{"compound": "monoclinic HfO2", "space_group": "P21/c", "system": "Al on Hf's site next to Lu on Hf's site, charge -2, atom: Lu with 7 O at 2.14 to 2.41 Å, part of the defect", "method": "HSE06 ΔSCF on r2SCAN geometries", "remark": "such values missed their lab check, which had only other elements", "Lu 4d core-level binding energy shift relative to substitutional Lu on the Hf site in charge state -1 [eV]": 0.03}